At the r2SCAN+rVV10 shifted to the HSE06 gap level, C₁₃H₁₁BrO₅ [P-1] shows a refractive index extrapolated to infinite wavelength of 1.79, a high-frequency dielectric constant ε∞ of 3.19, a refractive index n (λ = 589 nm) of 1.85, an optical birefringence (λ → ∞) of 0.463, an optical birefringence at 589 nm of 0.573 and an Abbe value of 13.